Calculated properties

When Ni5ZrO4(BO3)2 in Pnma is calculated with r2SCAN meta-GGA, the density is 5.39 g/cm³, the energy above competing phases is 3 meV/atom and the cohesive energy is 5.86 eV/atom.
We ran r2SCAN+U on Sc4V2O9 in P-3c1 and found that its volume is 11 Å³/atom.
When a (0 2 3)-oriented Hf4AlC2 surface in Cmcm is calculated with r2SCAN meta-GGA, the surface energy is 2.1 J/m2.
We ran r2SCAN meta-GGA on nitrogen at an interstitial site in PrMg5 in P6/mmm (remark: 4f moments left out) and found that its binding energy of one added N atom is 1.57 eV, its volume that one added N atom takes up is 1.0 Å³ and its change of the cell's net moment with one N atom added is 0.00 μB.